With r²SCAN, we obtain for an N dangling-bond defect (two Si back bonds) near the nitrogen-incorporated SiO₂/Si(001) interface (1.9 Å into the amorphous SiO2 from interface 2, total charge -1, reaction: N-H + H in a bond of the channel → bare N + H2) (remark: one path at one site in one model; the bonds that change differ from those named; only H's modes are counted; not checked against measurements) a zero-point energy correction to the forward activation energy, with hydrogen of -0.141 eV, a zero-point energy correction to the forward activation energy, with deuterium of -0.100 eV, a ΔE_ZPE,rev (H) of -0.108 eV, a zero-point vibrational energy correction to the reverse activation barrier, deuterium isotope of -0.076 eV, a zero-point energy contribution to ΔE of reaction, with hydrogen of -0.033 eV and a zero-point energy correction to the reaction energy, with deuterium of -0.023 eV. Calculations on a C dangling bond (backed by three Si) near the interface of SiO2 on 4H-SiC(11-20) (0.8 Å into the 4H-SiC from interface 2, total charge 0, reaction: C• + H2 → C-H + H) with r²SCAN (remark: one path at one site in one model; only H's modes are counted; the same calculation in HSE06 missed its lab check) yield a zero-point energy correction to the forward activation energy, with hydrogen of -0.072 eV, a zero-point energy correction to the forward activation energy, with deuterium of -0.051 eV, a ΔE_ZPE,rev (H) of -0.058 eV, a zero-point vibrational energy correction to the reverse activation barrier, deuterium isotope of -0.041 eV, a zero-point energy contribution to ΔE of reaction, with hydrogen of -0.015 eV and a zero-point energy correction to the reaction energy, with deuterium of -0.011 eV. With r²SCAN, we obtain for an O vacancy near the interface of amorphous SiO2 on amorphous InGaZnO4 (model 2) (2.1 Å into the amorphous InGaZnO4 from interface 2, total charge +1, reaction: H in the O vacancy → the vacancy + H on a nearby anion) (remark: one path at one site in one model; an end point may not be fully relaxed; may include a change elsewhere in the stack; the reactants have a lower arrangement; the end differs between HSE06 and r2SCAN; only H's modes are counted; not checked against measurements) a zero-point energy correction to the forward activation energy, with hydrogen of -0.060 eV, a zero-point energy correction to the forward activation energy, with deuterium of -0.043 eV, a ΔE_ZPE,rev (H) of -0.192 eV, a zero-point vibrational energy correction to the reverse activation barrier, deuterium isotope of -0.136 eV, a zero-point energy contribution to ΔE of reaction, with hydrogen of 0.132 eV and a zero-point energy correction to the reaction energy, with deuterium of 0.093 eV. Calculations on an O vacancy near the interface of SiO2 on Si0.75Ge0.25(001) strained to Si (2.0 Å into the amorphous SiO2 from interface 1, total charge 0, reaction: Si-Si + H2O → Si-OH + H-Si) with r²SCAN (remark: one path at one site in one model; only H's modes are counted, with one too many at the saddle; not checked against measurements) yield a zero-point energy correction to the forward activation energy, with hydrogen of -0.148 eV, a zero-point energy correction to the forward activation energy, with deuterium of -0.105 eV, a ΔE_ZPE,rev (H) of -0.049 eV, a zero-point vibrational energy correction to the reverse activation barrier, deuterium isotope of -0.035 eV, a zero-point energy contribution to ΔE of reaction, with hydrogen of -0.099 eV and a zero-point energy correction to the reaction energy, with deuterium of -0.070 eV. Calculations on an O vacancy near the interface of amorphous HfO2 on amorphous InGa3Zn2O8 (2.6 Å into the amorphous InGa3Zn2O8 from interface 2, total charge 0, reaction: the O vacancy + H2 → 2 H on its cations) with r²SCAN (remark: one path at one site in one model; the H2 is bound to the site; only H's modes are counted; not checked against measurements) yield a zero-point energy correction to the forward activation energy, with hydrogen of -0.109 eV, a zero-point energy correction to the forward activation energy, with deuterium of -0.077 eV, a ΔE_ZPE,rev (H) of -0.066 eV, a zero-point vibrational energy correction to the reverse activation barrier, deuterium isotope of -0.046 eV, a zero-point energy contribution to ΔE of reaction, with hydrogen of -0.043 eV and a zero-point energy correction to the reaction energy, with deuterium of -0.031 eV. Calculations on a •N=Si2 center near the Si₃N₄ interface with polar GaN surfaces (5.2 Å into the amorphous Si3N4 from interface 1, the Ga face, (0001), of GaN against Si3N4, total charge 0, reaction: N• + H2 → N-H + H) with r²SCAN (remark: one path at one site in one model; only H's modes are counted; not checked against measurements) yield a zero-point energy correction to the forward activation energy, with hydrogen of -0.120 eV, a zero-point energy correction to the forward activation energy, with deuterium of -0.085 eV, a ΔE_ZPE,rev (H) of -0.086 eV, a zero-point vibrational energy correction to the reverse activation barrier, deuterium isotope of -0.061 eV, a zero-point energy contribution to ΔE of reaction, with hydrogen of -0.034 eV and a zero-point energy correction to the reaction energy, with deuterium of -0.024 eV. With r²SCAN, we obtain for V_O near the a-Al₂O₃/a-InGaZn₄O₇ interface (2.2 Å into the amorphous InGaZn4O7 from interface 1, total charge +2, reaction: H in the O vacancy + H on a nearby anion → the vacancy + H2) (remark: one path at one site in one model; the reactants have a lower arrangement; only H's modes are counted; not checked against measurements) a zero-point energy correction to the forward activation energy, with hydrogen of -0.127 eV, a zero-point energy correction to the forward activation energy, with deuterium of -0.090 eV, a ΔE_ZPE,rev (H) of -0.012 eV, a zero-point vibrational energy correction to the reverse activation barrier, deuterium isotope of -0.009 eV, a zero-point energy contribution to ΔE of reaction, with hydrogen of -0.115 eV and a zero-point energy correction to the reaction energy, with deuterium of -0.081 eV.